| formula | system | theory | remark | Ga 1s binding energy shift in the initial-state approximation, relative to the Ga mean in the pristine film [eV] | defect-induced initial-state shift in the Ga 1s binding energy of the same atom [eV] |
|---|---|---|---|---|---|
| non-crystalline In–Ga–Zn oxide with [In]:[Ga]:[Zn] = 1:4:1 | Ga atom (bonded to 5 O; 3.37 Å from the defect) at an O vacancy holding one H (charge +1; as H on metal; the missing O was bonded to 1 In, 2 Ga and 1 Zn; nearest metals Ga at 1.8 Å, In at 2.3 Å, Ga at 2.8 Å, Zn at 2.9 Å and Zn at 3.2 Å) | DFT (r2SCAN) | not checked against measurements; a learned potential made the glass; without the cell's charged background, about 0.2 eV higher per unit of positive charge; with the core hole its sign may differ | 0.17 | 0.23 |